| Crystal | Space group | Theory | Elastic-constant Debye temperature T_D [K] |
|---|---|---|---|
| orthorhombic PtSbTe | Pmn21, No. 31 | DFT (PBEsol) | 196.0 |